According to HSE, Y2Pt3PdGa2 (P3m1, no. 156) has an elastic tensor component C33 of 185.1 GPa, an elastic tensor component C44 of 44.24 GPa, a Poisson's ratio νH in the Hill approximation of 0.348, a polycrystalline longitudinal elastic wave velocity vl of 4.098 km s⁻¹, a transverse acoustic velocity vT in polycrystalline form of 1.977 km s⁻¹ and a Debye temperature ΘD from the average sound velocity of 249.4 K.